With DFT-LDA, we obtain for ordered Ba0.5Sr0.5HfO3 [P4/mmm] (remark: doubtful: it includes the strain energy of another functional's geometry) an E<sub>f</sub> of -3.69 eV per atom.

Calculations on InAlHf<sub>2</sub>O<sub>6</sub> [P4/mmm] with DFT (PBEsol) yield an E<sub>f</sub> of -2.33 eV per atom.

With MS2, we obtain for HfCoSi [F-43m] an E<sub>f</sub> of -0.49 eV per atom.

Calculations on CuScCl<sub>4</sub> [P2/m] with optB88-vdW (remark: doubtful: it includes the strain energy of another functional's geometry) yield an E<sub>f</sub> of -1.74 eV per atom.

Calculations on CdMg<sub>3</sub>SSe<sub>3</sub> [R3m] with PET-OMAD-S (machine-learned potential) yield an E<sub>f</sub> of -1.09 eV per atom.

With DFT (PBEsol), we obtain for Pb<sub>2</sub>HfTiO<sub>6</sub> [P4/mmm] an E<sub>f</sub> of -2.42 eV per atom.

Calculations on MnVNP [Cc] with rev-vdW-DF2 (remark: doubtful: it includes the strain energy of another functional's geometry) yield an E<sub>f</sub> of -0.62 eV per atom.

Calculations on Zr2TaNb2N5 [R3m] with PET-OMAD-S (machine-learned potential) yield an E<sub>f</sub> of -1.49 eV per atom.